Simulation summary

When InCrS<sub>3</sub> in Cmc2<sub>1</sub> is calculated with r²SCAN, the hole effective mass (harmonic mean over directions) is 0.665 m₀ and the maximum spin magnetic moment on a single atom is 2.931 μB.
We ran PBEsol on HfSn<sub>2</sub>SiO<sub>8</sub> in Immm and found that its hole effective mass (harmonic mean over directions) is 1.609 m₀, its Voigt–Reuss–Hill shear modulus is 94.17 GPa, its VRH Young's modulus is 245.7 GPa, its frequency of the highest optical mode at Γ in the computed cell is 830.3 cm-1, its mixing energy relative to Sn<sub>3</sub>SiO<sub>8</sub> and Hf<sub>3</sub>SiO<sub>8</sub> in the Immm structure is 13.46 meV per atom and its Voigt-Reuss-Hill Poisson ratio ν<sub>VRH</sub> is 0.305.
We ran PBEsol on Cs<sub>2</sub>PdTeO<sub>6</sub> in P-3m1 (remark: doubtful) and found that its hole effective mass (harmonic mean over directions) is 5.198 m₀.
When SnTeS<sub>4</sub> in C2/m is calculated with r2SCAN+D3(BJ)-ATM+SOC, the hole effective mass (harmonic mean over directions) is 0.641 m₀.
When Rb<sub>2</sub>ScAlF<sub>4</sub>Cl<sub>4</sub> in I4/mmm is calculated with PBEsol, the hole effective mass (harmonic mean over directions) is 1.561 m₀, the Voigt–Reuss–Hill shear modulus is 28.29 GPa, the VRH Young's modulus is 71.31 GPa, the frequency of the highest optical mode at Γ in the computed cell is 571.1 cm-1, the mixing energy relative to RbScF<sub>2</sub>Cl<sub>2</sub> and RbAlF<sub>2</sub>Cl<sub>2</sub> in the P4/mmm structure is -12.74 meV per atom and the Voigt-Reuss-Hill Poisson ratio ν<sub>VRH</sub> is 0.260.
When HfPt<sub>2</sub>S<sub>3</sub>Se<sub>3</sub> in Cm is calculated with optB86b-vdW, the hole effective mass (harmonic mean over directions) is 0.300 m₀.
When Ga<sub>5</sub>N<sub>2</sub>P<sub>2</sub>As in Imm2 is calculated with LDA (remark: doubtful: the gap is so narrow that the bands may be inverted), the hole effective mass (harmonic mean over directions) is 0.128 m₀.
When Ba<sub>2</sub>Zn<sub>2</sub>PAsO in Cm is calculated with r²SCAN (remark: doubtful), the hole effective mass (harmonic mean over directions) is 0.504 m₀.
We ran HLE16 on CdZnSi<sub>2</sub>As<sub>4</sub> in I-4 and found that its hole effective mass (harmonic mean over directions) is 0.208 m₀.
When Sr<sub>6</sub>SiGeN<sub>6</sub> in R3 is calculated with PBEsol (remark: doubtful: the gap is so narrow that the bands may be inverted), the hole effective mass (harmonic mean over directions) is 0.824 m₀.
When Hg3Mg6SeS5Te3 in P31m is calculated with r2SCAN+D3(BJ), the hole effective mass (harmonic mean over directions) is 0.252 m₀.
When InSb<sub>3</sub>STe<sub>5</sub> in Cm is calculated with r2SCAN+D3(BJ) (remark: doubtful), the hole effective mass (harmonic mean over directions) is 0.257 m₀.